GGA-PBEsol predicts that the point defect Se$_{\mathrm{Te}}^{0}$ in trigonal CsRbTeSe in P3m1 (36 atoms per supercell) has a mean outward shift of the defect site's first shell of neighbours of -0.063 Å and a largest shift of a host atom of 0.123 Å.
r²SCAN predicts that the point defect Pt$_{\mathrm{Au}}^{0}$ in orthorhombic Ca$_{2}$PtAu in Amm2 (24 atoms per supercell) has a mean outward shift of the defect site's first shell of neighbours of -0.045 Å and a largest shift of a host atom of 0.075 Å.
r²SCAN predicts that the point defect Y$_{\mathrm{Sc}}^{0}$ (8-fold site) in tetragonal YSc$_{4}$Ir$_{5}$ in P4/mmm (40 atoms per supercell) has a mean outward shift of the defect site's first shell of neighbours of 0.064 Å and a largest shift of a host atom of 0.065 Å.
r²SCAN predicts that the point defect V$_{\mathrm{Te}}^{0}$ in rhombohedral Pt$_{2}$Te$_{3}$ in R$\bar{3}$c (30 atoms per supercell) has a mean outward shift of the defect site's first shell of neighbours of 0.036 Å and a largest shift of a host atom of 0.171 Å.